With DFT-r2SCAN, we obtain for niobium diffusing interstitially in Ti2AlN (P63/mmc) a magnetic moment of Nb at the transition state of 0 μB, a relaxation volume at the saddle point of 15.9 Å3, a shortest Nb-Al interatomic distance at the saddle point of 2.49 Å and a shortest Nb-Ti interatomic distance at the saddle point of 2.50 Å.